Simulation summary

## Ba2ZrNbO6 (P4/mmm), started as P4mm
MACE-MPA-0 (machine-learned potential) results
relative total energy (P4/mmm phase taken as zero): 0.00 meV/atom